When ReW2O9 in P-3m1 (-3% uniaxial strain along [11-20]) is calculated with SCAN, the density of states within about 0.4 eV of the Fermi level is 0.140 states/eV per atom, the energy relative to the unstrained cell is 9.692 meV/atom and the uniaxial stress, positive in tension is -7.394 GPa. When L11 PtCu (uniaxial [0001] strain of +1%) is calculated with optB86b-vdW, the density of states within about 0.2 eV of the Fermi level is 0.426 states/eV per atom and the mean Fermi velocity is 7.464 10⁵ m/s. When monoclinic InTl4AlSb6 in Cm is calculated with PBE, the density of states within about 0.4 eV of the Fermi level is 0.137 states/eV per atom. When a two-dimensional (2D) nanosheet of CrTe2 is calculated with HSE06, the largest spin moment on one atom is 3.223 μB. We ran PBE+D3 on a sheet of SnS2 and found that its ionization energy is 6.8 eV. We ran rigid-ion Morse (force field) on tetragonal MgZn2O3 in I-4m2 ((001) in-plane biaxial strain of +2.4%) and found that its volume is 12 Å³ per atom. When rock-salt ZrN in Fm-3m (uniaxial [001] strain of -0.75%) is calculated with optB88-vdW (remark: without LO-TO splitting), the highest zone-center phonon is 498 cm⁻¹. We ran RPBE on tetragonal Au3In3N2Sb2 in P4mm (at 0.5 GPa) and found that its volume is 22 Å³ per atom. When cubic double perovskite Ba2FeMoO6 is calculated with SCAN, the calculated band gap is 0.0 eV. When monoclinic InGaAlSb3 in Cm (Cm-type order, 57% pairs of dissimilar atoms) is calculated with PET-OMat-S (machine-learned potential), the shear modulus (Hill average) is 23.14 GPa, the Young's modulus (Hill average) is 58.70 GPa, the highest zone-centre vibration of the computed cell is 297.9 cm⁻¹, the energy relative to the Cm order with 71% unlike pairs is 4.767 meV/atom, the Poisson's ratio (Hill average) is 0.269 and the Vickers hardness (empirical estimate) is 3.494 GPa. When kagome LuMn6Sn6 is calculated with WC, the magnetic moment is 1.0 μB per atom. We ran PET-OMat-S (machine-learned potential) on rock-salt CdSe (uniaxial [111] strain of +3.6%, laterally clamped) and found that its lowest optical phonon at the zone centre (negative if imaginary) is 60.71 cm⁻¹. When tetragonal LaAlO3 in I4/mcm (+3% (001) biaxial strain, out-of-plane dimension fixed) is calculated with PBE, the mean distance to the nearest neighbour is 2.069 Å, the shortest distance from Al to its first shell of neighbours is 1.918 Å and the longest distance from Al to its first shell of neighbours is 1.984 Å. We ran r2SCAN on monoclinic K2V2OF10 in P2/c and found that its largest spin moment on one atom is 0.000 μB. We ran LDA on Ga3Al3P4As2 in Pmm2 and found that its hole mass (harmonic mean over directions) is 0.243 m_e. When tetragonal La2ScAlO6 in P4/mmm (at 2 GPa) is calculated with PBE, the calculated band gap is 2.9 eV.